Calculated properties

r²SCAN, harmonic gives tetragonal ordered Co2BeGe0.5Si0.5 (space group P4/mmm) a r2SCAN-calculated lowest optical vibrational frequency at Γ (minus sign for imaginary modes) of 180 cm-1, a max. phonon frequency at q = 0 (r2SCAN, without NAC) of 477 cm-1, a lowest cell-doubling phonon frequency (r2SCAN, negative if imaginary) of 121 cm-1, a max. imag. phonon freq. (r2SCAN, listed as negative, 0 if none) of 0 cm-1, a highest phonon frequency calculated with r2SCAN of 477 cm-1 and a r2SCAN phonon frequency averaged over all modes of 297 cm-1.

r²SCAN, harmonic predicts that 2H-barium nickelate (space group P63/mmc) has a r2SCAN-calculated lowest optical vibrational frequency at Γ (minus sign for imaginary modes) of 32 cm-1, a max. phonon frequency at q = 0 (r2SCAN, without NAC) of 648 cm-1, a lowest cell-doubling phonon frequency (r2SCAN, negative if imaginary) of -19 cm-1, a max. imag. phonon freq. (r2SCAN, listed as negative, 0 if none) of -19 cm-1 and a highest phonon frequency calculated with r2SCAN of 660 cm-1.

r²SCAN, harmonic gives LuY(BO3)2 (space group R-3) a r2SCAN-calculated lowest optical vibrational frequency at Γ (minus sign for imaginary modes) of 109 cm-1, a max. phonon frequency at q = 0 (r2SCAN, without NAC) of 1246 cm-1, a lowest cell-doubling phonon frequency (r2SCAN, negative if imaginary) of 39 cm-1, a max. imag. phonon freq. (r2SCAN, listed as negative, 0 if none) of 0 cm-1, a highest phonon frequency calculated with r2SCAN of 1374 cm-1 and a r2SCAN phonon frequency averaged over all modes of 503 cm-1.

r²SCAN, harmonic predicts that monoclinic BiF6NaTl2 (space group C2/c) (element: F) has a r2SCAN-calculated lowest optical vibrational frequency at Γ (minus sign for imaginary modes) of 35 cm-1, a max. phonon frequency at q = 0 (r2SCAN, without NAC) of 439 cm-1, a lowest cell-doubling phonon frequency (r2SCAN, negative if imaginary) of 20 cm-1, a max. imag. phonon freq. (r2SCAN, listed as negative, 0 if none) of 0 cm-1, a highest phonon frequency calculated with r2SCAN of 453 cm-1 and a r2SCAN phonon frequency averaged over all modes of 163 cm-1.

r²SCAN, harmonic gives Ni2Be (space group I4/mmm) a r2SCAN-calculated lowest optical vibrational frequency at Γ (minus sign for imaginary modes) of 198 cm-1, a max. phonon frequency at q = 0 (r2SCAN, without NAC) of 524 cm-1, a lowest cell-doubling phonon frequency (r2SCAN, negative if imaginary) of 137 cm-1, a max. imag. phonon freq. (r2SCAN, listed as negative, 0 if none) of 0 cm-1, a highest phonon frequency calculated with r2SCAN of 527 cm-1 and a r2SCAN phonon frequency averaged over all modes of 304 cm-1.

r²SCAN, harmonic predicts that K6MgCl8 (space group Fm-3m) has a r2SCAN-calculated lowest optical vibrational frequency at Γ (minus sign for imaginary modes) of 60 cm-1, a max. phonon frequency at q = 0 (r2SCAN, without NAC) of 242 cm-1, a lowest cell-doubling phonon frequency (r2SCAN, negative if imaginary) of 37 cm-1, a max. imag. phonon freq. (r2SCAN, listed as negative, 0 if none) of 0 cm-1, a highest phonon frequency calculated with r2SCAN of 273 cm-1 and a r2SCAN phonon frequency averaged over all modes of 133 cm-1.

r²SCAN+rVV10, harmonic predicts that hexagonal silicon ditelluride (SiTe2) (space group P63/mmc) has a r2SCAN-calculated lowest optical vibrational frequency at Γ (minus sign for imaginary modes) of -76 cm-1, a max. phonon frequency at q = 0 (r2SCAN, without NAC) of 266 cm-1, a lowest cell-doubling phonon frequency (r2SCAN, negative if imaginary) of -33 cm-1, a most negative phonon frequency with r2SCAN+rVV10 (imaginary shown as negative, 0 if no mode is imaginary) of -76 cm-1 and a highest phonon frequency calculated with r2SCAN of 266 cm-1.

r²SCAN, harmonic gives cubic HfNi3 (space group Pm-3m) (element: Ni) a r2SCAN-calculated lowest optical vibrational frequency at Γ (minus sign for imaginary modes) of 147 cm-1, a max. phonon frequency at q = 0 (r2SCAN, without NAC) of 243 cm-1, a lowest cell-doubling phonon frequency (r2SCAN, negative if imaginary) of 77 cm-1, a max. imag. phonon freq. (r2SCAN, listed as negative, 0 if none) of 0 cm-1, a highest phonon frequency calculated with r2SCAN of 251 cm-1 and a r2SCAN phonon frequency averaged over all modes of 180 cm-1.

r²SCAN+rVV10, harmonic gives CuGaGe2P4 (space group P-42m) a r2SCAN-calculated lowest optical vibrational frequency at Γ (minus sign for imaginary modes) of 107 cm-1, a max. phonon frequency at q = 0 (r2SCAN, without NAC) of 394 cm-1, a lowest cell-doubling phonon frequency (r2SCAN, negative if imaginary) of 77 cm-1, a max. imag. phonon freq. (r2SCAN, listed as negative, 0 if none) of 0 cm-1, a highest phonon frequency calculated with r2SCAN of 412 cm-1 and a r2SCAN phonon frequency averaged over all modes of 253 cm-1.

r²SCAN, harmonic predicts that cubic FLi3Po (space group Pm-3m) has a r2SCAN-calculated lowest optical vibrational frequency at Γ (minus sign for imaginary modes) of 52 cm-1, a max. phonon frequency at q = 0 (r2SCAN, without NAC) of 305 cm-1, a lowest cell-doubling phonon frequency (r2SCAN, negative if imaginary) of -27 cm-1, a highest phonon frequency calculated with r2SCAN of 446 cm-1 and a r2SCAN ω_tilt of the octahedra (imaginary shown as negative) of 187 cm-1.

r²SCAN, harmonic gives VMo2 (space group P-3m1) a r2SCAN-calculated lowest optical vibrational frequency at Γ (minus sign for imaginary modes) of 224 cm-1, a max. phonon frequency at q = 0 (r2SCAN, without NAC) of 261 cm-1, a lowest cell-doubling phonon frequency (r2SCAN, negative if imaginary) of 132 cm-1, a max. imag. phonon freq. (r2SCAN, listed as negative, 0 if none) of 0 cm-1, a highest phonon frequency calculated with r2SCAN of 301 cm-1 and a r2SCAN phonon frequency averaged over all modes of 219 cm-1.

r²SCAN, harmonic gives orthorhombic Al5Au3Y2 (space group Cmc21) (element: Al) a r2SCAN-calculated lowest optical vibrational frequency at Γ (minus sign for imaginary modes) of 48 cm-1, a max. phonon frequency at q = 0 (r2SCAN, without NAC) of 348 cm-1, a lowest cell-doubling phonon frequency (r2SCAN, negative if imaginary) of 29 cm-1, a max. imag. phonon freq. (r2SCAN, listed as negative, 0 if none) of 0 cm-1, a highest phonon frequency calculated with r2SCAN of 349 cm-1 and a r2SCAN phonon frequency averaged over all modes of 179 cm-1.

r²SCAN+rVV10, harmonic predicts that orthorhombic F6NORuSc (space group Aea2) has a r2SCAN-calculated lowest optical vibrational frequency at Γ (minus sign for imaginary modes) of 28 cm-1, a max. phonon frequency at q = 0 (r2SCAN, without NAC) of 2056 cm-1, a lowest cell-doubling phonon frequency (r2SCAN, negative if imaginary) of 19 cm-1, a max. imag. phonon freq. (r2SCAN, listed as negative, 0 if none) of 0 cm-1, a highest phonon frequency calculated with r2SCAN of 2079 cm-1 and a r2SCAN phonon frequency averaged over all modes of 370 cm-1.

r²SCAN, harmonic predicts that rhombohedral B5BeTi3 (space group R32) has a r2SCAN-calculated lowest optical vibrational frequency at Γ (minus sign for imaginary modes) of 287 cm-1, a max. phonon frequency at q = 0 (r2SCAN, without NAC) of 900 cm-1, a lowest cell-doubling phonon frequency (r2SCAN, negative if imaginary) of 230 cm-1, a max. imag. phonon freq. (r2SCAN, listed as negative, 0 if none) of 0 cm-1, a highest phonon frequency calculated with r2SCAN of 904 cm-1 and a r2SCAN phonon frequency averaged over all modes of 532 cm-1.

r²SCAN, harmonic predicts that hexagonal AlC3Nb2Sc2 (space group P63/mmc) (element: Al) has a r2SCAN-calculated lowest optical vibrational frequency at Γ (minus sign for imaginary modes) of 42 cm-1, a max. phonon frequency at q = 0 (r2SCAN, without NAC) of 668 cm-1, a lowest cell-doubling phonon frequency (r2SCAN, negative if imaginary) of 28 cm-1, a max. imag. phonon freq. (r2SCAN, listed as negative, 0 if none) of 0 cm-1, a highest phonon frequency calculated with r2SCAN of 674 cm-1 and a r2SCAN phonon frequency averaged over all modes of 352 cm-1.

r²SCAN, harmonic gives orthorhombic C2MgN2Si3 (space group Pmn21) a r2SCAN-calculated lowest optical vibrational frequency at Γ (minus sign for imaginary modes) of 248 cm-1, a max. phonon frequency at q = 0 (r2SCAN, without NAC) of 947 cm-1, a lowest r2SCAN frequency of phonon modes that double the primitive cell (negative if imaginary) of 142 cm-1, a max. imag. phonon freq. (r2SCAN, listed as negative, 0 if none) of 0 cm-1, a highest phonon frequency calculated with r2SCAN of 1037 cm-1 and a r2SCAN phonon frequency averaged over all modes of 561 cm-1.